{"formula": "MgSe2O5", "sg": "Pbcn", "xc": "r²SCAN", "highest LO frequency of the IR-active modes [cm⁻¹]": 911}
{"formula": "MnCaB₂O₅", "sg": "#14", "xc": "r2SCAN+U and HSE06", "highest LO frequency of the IR-active modes [cm⁻¹]": 1464}
{"formula": "Be₂SeS", "sg": "#122", "xc": "r²SCAN", "highest LO frequency of the IR-active modes [cm⁻¹]": 627}
{"formula": "Gd₂GeO₅", "sg": "#62", "xc": "r2SCAN and HSE06", "highest LO frequency of the IR-active modes [cm⁻¹]": 831}
{"formula": "NbMgF₆", "sg": "#12", "xc": "r2SCAN and HSE06", "highest LO frequency of the IR-active modes [cm⁻¹]": 696}
{"formula": "M-type holmium tantalate", "xc": "r²SCAN", "highest LO frequency of the IR-active modes [cm⁻¹]": 834}
{"formula": "MnPSe3", "sg": "R-3", "xc": "r2SCAN+rVV10 and PBEsol+U", "highest LO frequency of the IR-active modes [cm⁻¹]": 451}
{"formula": "TiSc₂NiO₆", "sg": "#146", "xc": "r2SCAN+U and HSE06", "highest LO frequency of the IR-active modes [cm⁻¹]": 763}
{"formula": "ScAgP₂O₇", "sg": "#5", "xc": "r²SCAN", "highest LO frequency of the IR-active modes [cm⁻¹]": 1230}
{"formula": "Pb₂Te₃", "sg": "#15", "xc": "r2SCAN and r2SCAN+rVV10", "highest LO frequency of the IR-active modes [cm⁻¹]": 114}
{"formula": "LiB₁₃C₂", "sg": "#74", "xc": "r²SCAN", "highest LO frequency of the IR-active modes [cm⁻¹]": 1720}
{"formula": "cobalt orthosilicate (Co₂SiO₄)", "sg": "#62", "xc": "r2SCAN+U and HSE06", "highest LO frequency of the IR-active modes [cm⁻¹]": 1034}
{"formula": "TaLaBa₂O₆", "sg": "#12", "xc": "r²SCAN", "highest LO frequency of the IR-active modes [cm⁻¹]": 660}
{"formula": "Mn₂O₅P", "sg": "#62", "xc": "r2SCAN+U and HSE06", "highest LO frequency of the IR-active modes [cm⁻¹]": 1208}
{"formula": "CuSbTeO₆", "sg": "#163", "xc": "PBEsol+U", "highest LO frequency of the IR-active modes [cm⁻¹]": 657}
{"formula": "NiPdO3", "sg": "R-3", "xc": "r2SCAN+U and HSE06", "highest LO frequency of the IR-active modes [cm⁻¹]": 652}